{"compound": "[Co(NO₃)(H₂O)₅]⁺(aq) + NO₃⁻(aq) ⇌ [Co(NO₃)₂(H₂O)₃](aq) + 2 H₂O", "system": "ligand, in any protonation state: nitrate", "method": "PBE0-D3(BJ)/SMD//B3LYP-D4 with 12 explicit outer waters", "remark": "the same calculation in ωB97M-V/SMD missed its lab check; the method's mean absolute error on like measurements is 2.2 log units", "common logarithm of the equilibrium binding constant at 25 °C": 2.0}
{"compound": "the aqueous equilibrium [Al(C2H3O2)(H2O)5]²⁺ + C2H3O2⁻ ⇌ [Al(C2H3O2)2(H2O)4]⁺ + H2O", "system": "ligand, in any protonation state: acetate", "method": "ωB97M-V/SMD//B3LYP-D4 with 12 explicit outer waters", "remark": "this method missed its lab check; the method's mean absolute error on like measurements is 1.8 log units", "common logarithm of the equilibrium binding constant at 25 °C": 1.2, "standard Gibbs free energy of reaction at 25 °C [kJ mol⁻¹]": -6.9}
{"compound": "[Pt(H₂O)₄]²⁺ + C₃H₄N₂ ⇌ [Pt(C₃H₄N₂)(H₂O)₃]²⁺ + H₂O in water", "system": "ligand, in any protonation state: imidazole", "method": "PBE0-D3(BJ)/SMD//B3LYP-D4 with 12 explicit outer waters", "remark": "the same calculation in ωB97M-V/SMD missed its lab check; the method's mean absolute error on like measurements is 2.2 log units", "common logarithm of the equilibrium binding constant at 25 °C": 11.7}
{"compound": "[Bi(H₂O)₈]^3+ + H₂PO₄^- <=> [Bi(H₂PO₄)(H₂O)₇]^2+ + H₂O (aqueous)", "system": "ligand, in any protonation state: phosphate", "method": "r2SCAN-D4/SMD//B3LYP-D4 with no outer waters", "remark": "the same calculation in ωB97M-V/SMD missed its lab check; the method's mean absolute error on like measurements is 8.8 log units", "common logarithm of the equilibrium binding constant at 25 °C": 7.3}